PtY3N (space group Cmcm) / r²SCAN / plasma frequency ω_p 2.42 eV / Fermi velocity v_F (rms) 2.91 ×10⁵ m/s / bulk resistivity × electron mean free path 27.5 ×10⁻¹⁶ Ω m² / lowest Drude plasma frequency 1.48 eV / Drude plasma energy (maximum over directions) 3.15 eV / resistivity–mean free path product along the best axis 17.8 ×10⁻¹⁶ Ω m²
YPTe (space group Pnma) / r²SCAN / plasma frequency ω_p 0.36 eV / Fermi velocity v_F (rms) 2.87 ×10⁵ m/s / lowest Drude plasma frequency 0.30 eV / Drude plasma energy (maximum over directions) 0.40 eV
Ni3Si2 (space group Pnma) / r²SCAN / plasma frequency ω_p 4.06 eV / Fermi velocity v_F (rms) 3.75 ×10⁵ m/s / bulk resistivity × electron mean free path 12.4 ×10⁻¹⁶ Ω m² / lowest Drude plasma frequency 3.11 eV / Drude plasma energy (maximum over directions) 5.04 eV / resistivity–mean free path product along the best axis 8.94 ×10⁻¹⁶ Ω m²
Cu2Pt8Co (space group C2/m) / r²SCAN / plasma frequency ω_p 3.45 eV / Fermi velocity v_F (rms) 2.83 ×10⁵ m/s / bulk resistivity × electron mean free path 13.8 ×10⁻¹⁶ Ω m² / lowest Drude plasma frequency 3.19 eV / Drude plasma energy (maximum over directions) 3.64 eV / resistivity–mean free path product along the best axis 11.7 ×10⁻¹⁶ Ω m²